DFT results

Nb(Zr) (site 1 of 2) in tetragonal HfZr2TiN4 in P4mm (1-in-8 replacement) was studied in mBEEF, where its density of states within about 0.4 eV of the Fermi level equals 0.360 states/eV per atom.
La6Ni4N6SbP3 in Amm2 was studied in DFT-HSE06, where its density of states within about 0.4 eV of the Fermi level equals 0.228 states/eV per atom and its energy of mixing from La3Ni2N3P2 and La3Ni2N3Sb2 in the I4/mmm structure equals 13.44 meV/atom.
Within DFT-PBEsol, a tetragonal Sc5ZrIn4(110) slab in P4/mmm (film 4.6 angstroms in thickness) is found to have a work function of 3.70 eV.
a rhombohedral InAlAsSb(11-20) slab in R3m (film 10.8 angstroms in thickness) was studied in DFT-HSE06, where its theoretical band gap equals 1.16 eV.
Within DFT-PBEsol, Rh2B in Pnma is found to have a volume of 11.2 Å³/atom.
Within DFT-PBEsol, tetragonal YZrN2 in P4/mmm is found to have a lowest optical phonon at the zone centre (negative if imaginary) of 203.1 cm⁻¹.
Within DFT-HSE06, a monoclinic Cd6SSe4Te(100) slab in C2 (film 12.9 angstroms in thickness) is found to have a theoretical smallest direct gap of 2.020 eV.
Within GAM, a neutral Ir vacancy in ScTiIrCo in F-43m (32-atom cell) is found to have a density of states within about 0.4 eV of the Fermi level of 0.623 states/eV per atom, a spin polarisation near the Fermi level of 30.69 %, a net spin moment of the cell of 5.169 μB and a largest spin moment on one atom of 1.297 μB.
Within PBE0@PBE, the (001) surface of TaNO in C2/m (12.8 Å film) is found to have an electron affinity of 3.54 eV.
B(i)^{0} in tetragonal TiMo2Al2 in P4/mbm (30-atom simulation cell) was studied in r2SCAN+SOC, where its density of states within about 0.4 eV of the Fermi level equals 0.447 states/eV per atom.
an orthorhombic HfSn2SiO8(001) slab in Immm (film 10.0 angstroms in thickness) was studied in DFT-HSE06, where its surface energy equals 1.11 J/m2.
HfTiMnRh in P4mm was studied in DFT-PBEsol, where its bulk modulus equals 199 GPa.
A (10-10) film of Ca3PtAl3Sn2 (about 12 Å thick (on the ordered crystal's own axes), with Sr for the outermost Ca) was studied in mBEEF, where its work function equals 2.91 eV.
a cubic NiBiSe(001) slab in P2_13 (film 12.3 angstroms in thickness) was studied in DFT-HSE06, where its density of states within about 0.2 eV of the Fermi level equals 0.318 states/eV per atom.
monoclinic Y6C2PS3 in C2/m was studied in WC, where its density of states within about 0.4 eV of the Fermi level equals 0.170 states/eV per atom.
orthorhombic Y2MnFe3Ge4 in C222 was studied in SevenNet-0 (machine-learned potential), where its shear modulus (Hill average) equals 25.00 GPa, its Young's modulus (Hill average) equals 66.63 GPa, its highest zone-centre vibration of the computed cell equals 251.8 cm⁻¹, its energy of mixing from YMn2Ge2 and YFe2Ge2 in the I4/mmm structure equals 6.415 meV/atom, its Poisson's ratio (Hill average) equals 0.333 and its longitudinal speed of sound in a polycrystal equals 3.806 km/s.